Calculated properties

CF4 on hydroxylated w-ZnO(0001) with 5.6 bridge-bonded OH per nm², molecular adsorption, coverage 0.92 nm⁻² | r²SCAN+rVV10 (remark: the slab has an unscreened polarization field) | nearest nonbonded approach of adsorbate F to surface Zn 3.00 Å | largest change in d(C–F) from the free to the adsorbed molecule 0.006 Å